Calculated properties

formula, space group, case, method, result
(110) RuCo2Al surface, "Fm-3m, no. 225", t_film = 8.2 Å, r2SCAN, density of electronic states g(E) within roughly 0.2 eV on either side of the Fermi level 0.570 states/eV per atom; spin polarization around the Fermi energy -23.96 %; maximum local spin moment 1.827 Bohr magnetons
(110) Mg4Rh5Zn surface, "P4/mmm, no. 123", t_film = 8.7 Å, PET-OMAD-S (machine-learned potential), surface energy σ 1.66 J/m2
Ta2O5, "Pmmn, no. 59", "Cr_Ta center, 25% Cr-doped", PBEsol+DMFT, max. long-lived d moment (PM state) 0.997 Bohr magnetons; maximum equal-time d-shell moment 1.796 Bohr magnetons
Pt3Ag2, R-3m, "neutral Pt vacancy (next to 6 Ag and 6 Pt), 35-atom cell", BEEF-vdW, density of electronic states g(E) within roughly 0.4 eV on either side of the Fermi level 0.835 states/eV per atom
Cs4RhO4, C2/m, "(010) surface, 6.6 Å film", AM05, ionization energy 1.02 eV
Zr4MoIn3, "P4/mmm, no. 123", "Zr_Mo⁰ center, 32-atom supercell, referenced to the pure elements", PET-OMat-S (machine-learned potential), formation energy 0.82 eV
(110) MgSc2Hf surface, "P4/mmm, no. 123", t_film = 6.8 Å, PBEsol, WF 3.43 eV
Pd3In7, "Im-3m, no. 229", "Cd_In center (4-fold site), 1/28 substitution", r2SCAN, unit-cell edge length a 9.506 Å; average bond length at the dopant site (4 nearest neighbors) 2.820 Å; relative change in volume per atom -0.203 %